Calculated properties

Formula  Symmetry  Method  ΔE_mix vs. R-3m Po2As2Se and R-3m Po2Bi2Se [meV atom⁻¹]
Po6Bi2As4Se3  C2/m, monoclinic  r2SCAN+D3(BJ)  18.40